First-principles data

Crystal, Symmetry, Case, Functional, Ionization potential (IP) [eV]
Ni4PtO6, Fddd, (103) surface, r2SCAN+U, 5.4
orthorhombic SrCuO2, -, (010) facet, r2SCAN+U+rVV10, 3.4
MgBe2(PO4)2, #14, (110) facet, r²SCAN, 8.5
KTh2ONF4, #119, (001) facet, r2SCAN+rVV10, 2.0
K3BiS3, #198, (100) facet, r2SCAN+rVV10, 4.4
ordered Mg0.25Hg0.75Se, #215, (100) facet, r²SCAN, 5.8
CsLa2SbS2, P-3m1, (0001) surface, r2SCAN+rVV10, 0.9
BiInTeO6, #149, (0001) facet, r2SCAN+rVV10, 5.8